Calculated properties

rev-vdW-DF2 run on Co(CO)2* on Co/Si-terminated CoSi(100) precovered with 8.5 SiCl/nm², in-plane cell area 1.17 nm² (remark: the layer rearranges into a higher form than its reference, and a lower one may exist; the search may have missed a lower arrangement of the layer) finished: shortest Co–Si bond length between adsorbate and surface = 2.24 angstrom, shortest bond from adsorbate Co to surface Co = 2.58 angstrom, shortest C–Co bond length between adsorbate and surface = 1.86 angstrom, longest cobalt-carbon bond length in the adsorbate = 1.99 angstrom, longest carbon-oxygen bond length in the adsorbate = 1.17 angstrom